- amorphous HfO2 with 6.7 OH per nm², surface Hf atom (bonded to 6 O, and to O of the adsorbate; 3.3 Å below the adsorbate-free surface's top heavy atom) beside intact adsorbed benzaldehyde, coverage 0.84 per nm²: r²SCAN on r²SCAN+rVV10 geometries (remark: one small patch, and a learned potential made the glass) ground-state partial charge on Hf from Bader analysis 2.64 e, q_Bader(Hf) with the core hole (hole charge included) 2.79 e